Simulation summary

| crystal | symmetry | case | theory | remark | result | experimental value |
|---|---|---|---|---|---|---|
| P4N2H4S4 | P1 | - | r2SCAN+D4 | - | formation energy -0.2 eV per atom | - |
| Ni2HfSb | P63/mmc | - | r2SCAN | - | net magnetic moment 0.0 μB per atom | - |
| KLi2Be3P3 | P21/m | - | r2SCAN+rVV10 | - | formation energy -0.6 eV per atom | - |
| TiNbCo4Al2 | R-3m | - | r2SCAN | - | largest atomic moment 1.06 μB; magnetisation 0.35 T; size of the spin polarisation at Fermi level 100 %; lead of parallel spins over the best other order 13 meV per magnetic atom | - |
| ScFeRh2 | Fm-3m | - | r2SCAN | - | net magnetic moment 1.1 μB per atom | - |
| HgHfF6 | R-3 | - | HSE06 | - | volume 20 Å³ per atom | - |
| K2NaBiCl6 | Fm-3m | - | HSEsol | - | computed band gap 4.6 eV | - |
| inverse Heusler Fe2CoSi | F-43m | transition: Curie | PBE linear response | - | Curie-Weiss temperature by linear response 1036 K; magnon bandwidth by linear response 908 meV; spin-wave stiffness by linear response 578 meV Å² | - |
| Gd2CdS4 | I-42d | - | PBE | - | net magnetic moment 0.0 μB per atom | - |
| YMn2Ge2 | I4/mmm | - | r2SCAN | - | density 6.31 g/cm³; energy above competing phases -82 meV/atom; cohesive energy 4.26 eV/atom | density = 6.63 g/cm³ (ThCr2Si2 type, powder, 293 K, from lattice constants, neutron diffraction) |
| LiMn2Ti3O8 | R-3m | - | r2SCAN | the magnetic order is undecided | largest atomic moment 3.90 μB; magnetisation 0.69 T; size of the spin polarisation at Fermi level 100 %; lead of parallel spins over the best other order 0.0 meV per magnetic atom | - |
| CePtAu | C2/m | - | r2SCAN+rVV10 | - | bulk modulus 107 GPa | - |